According to r²SCAN+rVV10, TlMgF3 in Pm-3m has a magnetic moment of 0.0 Bohr magnetons per atom.
At the r²SCAN level, Cu4CdZnGe2O8 in P1 shows a bulk modulus of 87 GPa.
At the r²SCAN level, Na2HfTeO6 in No. 163 shows a volume per atom of 14 A^3/atom.
At the r²SCAN level, Ca3Au4Ga7 in No. 71 shows a magnetic moment of 0.0 Bohr magnetons per atom.
According to r²SCAN, TiRu4AlGe2(101) in No. 139 (slab: large) has a r²SCAN ΔE_ads(C) of 1.94 eV, a r²SCAN ΔE_ads(O) of -1.14 eV and a carbon adsorption energy minus oxygen adsorption energy with the r2SCAN meta-GGA functional of 3.08 eV.
At the HSE06 level, Sr3In2Ge3O12 garnet shows a calculated band gap Eg of 4.5 eV.
At the r²SCAN+rVV10 level, YGeCl in No. 129 shows a formation enthalpy of -1.6 eV atom⁻¹.
According to r²SCAN+rVV10, LaTa3W3MoS14 in No. 174 (nonmagnetic calculation) has a formation enthalpy of -1.2 eV atom⁻¹.
At the r²SCAN+rVV10 level, the (0001) surface of Cs2Zn13Al2 in P321 shows a WF of 2.5 eV.
At the HSE06 level, BiMg2ScMo6O24 in No. 7 shows a calculated Eg^dir of 3.23 eV.
According to r²SCAN, Lu2TaAlC2 in P63/mmc has a magnetic moment of 0.0 Bohr magnetons per atom.
At the r²SCAN+U+rVV10 level, zinc phosphorus triselenide in No. 15 shows a formation enthalpy of -0.3 eV atom⁻¹.